Crystal & Space group & System & Functional & Remark & Result \\
\hline
SiGe2C & P-6m2 & - & DFT (PBE) & doubtful: differences from other cells or methods may come from unequal k-meshes, smearings or other settings & frequency of the lowest Γ-point optical mode (negative values denote imaginary frequencies) -33.25 cm⁻¹ \\
Pb3CdSSe3 & R3m & +2% biaxial strain in the (0001) plane, other dimensions held & DFT (PBE) & - & theoretical lowest direct band-gap energy E_dir 0.473 eV \\
ZrNbCN & Pmm2 & - & PET-OMat-S (machine-learned potential) & - & enthalpy of formation -0.67 eV/atom \\
PSbO4 & Cmmm & - & DFT (r2SCAN) & - & density of states within about 0.2 eV of the Fermi energy 0.052 states/eV per atom \\
h-BN & - & -4.5% (0001) biaxial strain, out-of-plane dimension fixed & PBE+rVV10L & - & E_strained − E_unstrained 138.5 meV per atom; mean in-plane stress σ∥ (positive = tensile) -57.93 GPa \\
C5Nb2Ta2W & Imm2 & - & r2SCAN+rVV10 & - & density of states within about 0.2 eV of the Fermi energy 0.382 states/eV per atom \\
Bi2InSbTe6 & - & two-dimensional (2D) nanosheet, biaxial in-plane strain ε = +1% & DFT (PBE) & - & theoretical E_gap 0.42 eV \\
Mg2O3Zn & Immm & -2.4% (010) biaxial strain, out-of-plane dimension fixed & PET-OMAD-S (machine-learned potential) & - & E_strained − E_unstrained 15.06 meV per atom; mean in-plane stress σ∥ (positive = tensile) -11.16 GPa \\
SnGe & P63mc & +1.2% biaxial strain in the (11-20) plane & PET-OMAD-S (machine-learned potential) & without LO-TO splitting & highest-frequency Γ mode without LO–TO splitting 221 cm⁻¹ \\
OSb2SeTe & R3m & - & r2SCAN+rVV10 & doubtful: it includes the strain energy of another functional's geometry & enthalpy of formation -0.37 eV/atom \\
ordered Cd0.5Zn0.5WO4 & P2 & - & DFT (PBE) & - & min. W–1NN distance 1.801 Å; largest W–ligand distance in the first coordination shell 2.120 Å \\
N2NaTa & R-3m & - & DFT (PBEsol) & - & theoretical E_gap 0.97 eV \\